Computed values

When SnSi3Ge4 [P3m1] is calculated with r2SCAN+SOC, the formation energy is 0.1 eV per atom.

When RuAgO3 [Pmmm] is calculated with DFT (PBEsol), the formation energy is -0.7 eV per atom.

We ran PET-OMat-S (machine-learned potential) on SrCaIr2Si2 [P4mm] and found that its formation energy is -0.8 eV per atom.

When CaTiO3 (perovskite, Pnma) is measured, the formation enthalpy is -1661 kJ/mol (298.15 K). We ran MACE-MPA-0 (machine-learned potential) on CaTiO3 [R-3] and found that its formation energy is -3.3 eV per atom.

We ran hybrid DFT (HSE06) on KIrSe2 [R-3m] and found that its formation energy is -0.8 eV per atom.

When Na2PbZnF6 [Fm-3m] is calculated with PET-MAD-S 1.6+D3(BJ) (machine-learned potential), the formation energy is -2.5 eV per atom.

When TiRuPt [P63/mmc] is calculated with RPA@r2SCAN, the formation energy is -0.7 eV per atom.

We ran DFT (PBEsol) on KNaS [P63/mmc] and found that its formation energy is -1.0 eV per atom.

When BaLa2Hg3 [P4/mmm] is calculated with DFT (r2SCAN), the formation energy is -0.6 eV per atom.

We ran SevenNet-l3i5 (machine-learned potential) on BaLaSn2O6 [Fm-3m] and found that its formation energy is -2.2 eV per atom.

When Rh2CdHg3 [Cmmm] is calculated with DFT-LDA, the formation energy is 0.0 eV per atom.

We ran AM05 on SrScAgTe3 [Cmcm] (remark: doubtful: it includes the strain energy of another functional's geometry) and found that its formation energy is -1.1 eV per atom.

When TiAlMoNi [Cmm2] is calculated with DFT (PBEsol), the formation energy is -0.3 eV per atom.

We ran DFT (r2SCAN) on HfTaCu [P4/nmm] and found that its formation energy is 0.1 eV per atom.

When MgPbTi2O6 [Pmm2] is calculated with DFT (r2SCAN), the formation energy is -2.8 eV per atom.

When Ag2InGaO4 [P-3m1] is calculated with MACE-MPA-0 (machine-learned potential), the formation energy is -1.2 eV per atom.

We ran DFT (PBEsol) on Cd2SiO4 [Pbam] and found that its formation energy is -1.7 eV per atom.

When Pd4Ga [Cmmm] is calculated with DFT (r2SCAN), the formation energy is -0.3 eV per atom.

We ran DFT (PBEsol) on MgWF6 [Fm-3m] and found that its formation energy is -2.7 eV per atom.

When RuPdAs [P4/nmm] is calculated with DFT (r2SCAN), the formation energy is -0.2 eV per atom.

We ran r2SCAN+rVV10 on SrGa4S7 [C2/c] and found that its formation energy is -1.2 eV per atom.

We ran hybrid DFT (HSE06) on Re3Al2Si4 [C2] (remark: doubtful: it includes the strain energy of another functional's geometry) and found that its formation energy is -0.4 eV per atom.

When Ra3SrO4 [Cmmm] is calculated with optB86b-vdW, the formation energy is -2.6 eV per atom.

We ran hybrid DFT (HSE06) on MgZnO2 [P4/mmm] (remark: doubtful: it includes the strain energy of another functional's geometry) and found that its formation energy is -2.1 eV per atom.